| Compound | Symmetry | Case | Functional | Remark | Mean atomic volume [Å3/atom] |
|---|---|---|---|---|---|
| HgSb2SeSCl2 | #8 | (100) in-plane biaxial strain of -1% | PET-OMat-S (machine-learned potential) | doubtful: it relaxed to a cell whose proportions differ from the given one's by over 8% | 31.2 |
| C4H12F4O2Se2Sn2 | #2 | - | r2SCAN+D3(BJ)-ATM | - | 11.9 |